| Crystal | Functional | Nearest N neighbor distance at the minimum-energy binding site [Å] | h_ad at the global-minimum site (zero at the clean surface's outermost atom) [Å] | Bader charge at the most stable site [e] | Unsigned Hirshfeld spin moment of the adatom in its ground-state adsorption site [Bohr magnetons] |
|---|---|---|---|---|---|
| single Al adatom on monolayer h-BN under 1.5% of biaxial tension | r²SCAN+rVV10 | 2.52 | 2.58 | 0.19 | 0.66 |